{"formula": "Ag2 S2 Sr1", "sg": "P3̄m1", "xc": "DFT (LDA)", "direction-averaged hole mass mh (harmonic mean) [mₑ]": 0.297, "Voigt–Reuss–Hill shear modulus [GPa]": 26.93, "aggregate Young's modulus Y (VRH) [GPa]": 72.09, "C11 [GPa]": 120.7, "C12 [GPa]": 55.12}
{"formula": "Bi1 Lu1 O6 Sr2", "sg": "C2/m", "xc": "AM05", "remark": "doubtful", "direction-averaged hole mass mh (harmonic mean) [mₑ]": 1.504}
{"formula": "Cs2 I5 S1 Ta1", "sg": "I4mm", "xc": "rMS-RPBEl", "remark": "doubtful", "direction-averaged hole mass mh (harmonic mean) [mₑ]": 1.735}
{"formula": "Be1 Cd4 Te5", "sg": "I4̄", "xc": "mBJ", "direction-averaged hole mass mh (harmonic mean) [mₑ]": 0.327}
{"formula": "Be1 Mg3 Se2 Te2", "sg": "R3m", "xc": "DFT-r2SCAN", "direction-averaged hole mass mh (harmonic mean) [mₑ]": 0.517}
{"formula": "Ag4 Br5 Li1", "sg": "I4/m", "xc": "DFT-PBEsol", "remark": "doubtful", "direction-averaged hole mass mh (harmonic mean) [mₑ]": 0.712}
{"formula": "Ba3Ga2O6", "sg": "I4/mmm", "xc": "rSCAN", "direction-averaged hole mass mh (harmonic mean) [mₑ]": 1.203}
{"formula": "CsKCa2Sb2", "sg": "P4mm", "xc": "DFT-r2SCAN", "remark": "doubtful", "direction-averaged hole mass mh (harmonic mean) [mₑ]": 1.115}